Q: What does Boltzmann equation in r2SCAN give for orthorhombic K3AgO2 (Ibam) (temperature: 300)?
A: The directionally averaged lattice thermal conductivity κL at room temperature from the r2SCAN phonon BTE is 1.67 W/m·K.

Q: What does r²SCAN give for trigonal Cs2LiGaF6 (P-3m1)?
A: The mass per unit volume is 4.47 g/cm³, the energy relative to competing phases is -23 meV per atom and the cohesive energy is 4.19 eV per atom.

Q: What does r2SCAN+rVV10 give for PtIn2I6 (Fm-3m)?
A: The atomic volume is 36.3 Å3/atom.

Task: estimate the r²SCAN result for TiOCl2 (Imm2).
Answer: high-frequency dielectric constant 4.17